Simulation summary

one Ga atom on free-standing monolayer 1H-WSe2 with two neighbouring Se vacancies in the upper face, at the transition state for passing through; r2SCAN+rVV10; height above the sheet's mid-plane: -2.23 Å; Bader charge of Ga: 0.71 e; Hirshfeld moment of Ga: 0.19 μB; net spin moment: 1 μB; shortest Ga-Se distance: 2.25 Å; shortest Ga-W distance: 2.53 Å